Computed values

| Formula | Symmetry | System | Functional | Remark | Result |
|---|---|---|---|---|---|
| Sn₂Si₃Ge₅ | Cm | under biaxial strain of -1.2% in the (100) plane | PET-OMAD-S (machine-learned potential) | - | strain-induced change in total energy 2.693 meV per atom; average in-plane stress (σ_xx + σ_yy)/2 (tensile > 0) -1.520 GPa |
| MoWN₂ | Pmm2 | uniaxial strain ε = +0.75% along [100] | PET-OMAD-S (machine-learned potential) | - | strain-induced change in total energy 0.566 meV per atom; axial stress under uniaxial loading (tensile positive) 2.385 GPa |
| NbRuO₄ | Cmmm | uniaxial strain ε = +1.2% along [100] | MACE-MPA-0 (machine-learned potential) | - | strain-induced change in total energy 1.325 meV per atom; axial stress under uniaxial loading (tensile positive) 3.003 GPa |
| As₂S₃ | - | two-dimensional crystal, ΔL/L_0 = +2% along the in-plane direction orthogonal to a shortest lattice vector, other dimensions clamped | PET-MAD-S 1.6 (machine-learned potential) | doubtful: it relaxed to a cell whose proportions differ from the given one's by over 8% | strain-induced change in total energy 1.938 meV per atom; 2D uniaxial stress σ (positive in tension) 0.582 N/m |
| Mo3CrN4 | P-3m1 | +1.6% uniaxial strain along [1-100], other dimensions held | MACE-MPA-0 (machine-learned potential) | - | strain-induced change in total energy 4.678 meV per atom; axial stress under uniaxial loading (tensile positive) 9.456 GPa |
| B2 AlNi | Pm3̄m | +4.5% shear, axes [110] and [001] | MEAM (force field) | - | strain-induced change in total energy 9.317 meV per atom; σ_shear 5.616 GPa |
| Fe₂PCl | - | two-dimensional crystal, uniaxially strained by +1% along a shortest lattice vector | PET-OMat-S (machine-learned potential) | - | strain-induced change in total energy 0.122 meV per atom; 2D uniaxial stress σ (positive in tension) 0.148 N/m |
| CoFe₆ | C2/m | under biaxial strain of +0.8% in the (001) plane | EAM (force field) | - | strain-induced change in total energy 1.699 meV per atom; average in-plane stress (σ_xx + σ_yy)/2 (tensile > 0) 2.886 GPa |
| Ba₃NAs | Pm3̄m | uniaxial strain ε = +1% along [111] | r2SCAN | - | strain-induced change in total energy 0.551 meV per atom; axial stress under uniaxial loading (tensile positive) 0.620 GPa |
| Sb₂Te₃ | R3̄m | (0001)-plane biaxial strain: -4.5%, cell clamped out of plane | PBE+D3(BJ) | - | strain-induced change in total energy 42.87 meV per atom; average in-plane stress (σ_xx + σ_yy)/2 (tensile > 0) -4.825 GPa |
| WGeSi | I4mm | under biaxial strain of +1.5% in the (001) plane | PET-MAD-S 1.6 (machine-learned potential) | - | strain-induced change in total energy 7.939 meV per atom; average in-plane stress (σ_xx + σ_yy)/2 (tensile > 0) 5.804 GPa |
| TiMg₂SiO₆ | R3 | uniaxial strain ε = -1.2% along [112̄0] | rigid-ion Morse (force field) | - | strain-induced change in total energy 1.200 meV per atom; axial stress under uniaxial loading (tensile positive) -3.373 GPa |